{"compound": "CaCdGeP2", "space_group": "P63mc, No. 186", "system": "Al_{Cd}, 1 in every 6 substituted", "method": "MACE-MPA-0 (machine-learned potential)", "substitution energy [eV]": -1.23}
{"compound": "lanthanum copper oxyselenide", "space_group": "P4/nmm, No. 129", "system": "S_{Se}, 1 in every 8 substituted", "method": "AM05", "remark": "doubtful: it includes the strain energy of another functional's geometry", "substitution energy [eV]": -0.24}
{"compound": "rock-salt titanium mononitride", "system": "C_{N}, 1 in every 16 substituted", "method": "DFT (PBE)", "remark": "doubtful: it includes the strain energy of another functional's geometry", "substitution energy [eV]": 1.59}
{"compound": "WMoO6", "space_group": "P4cc, No. 103", "system": "Ta_{W}, 1 in every 4 substituted", "method": "LAK", "remark": "doubtful: it includes the strain energy of another functional's geometry", "substitution energy [eV]": -0.53}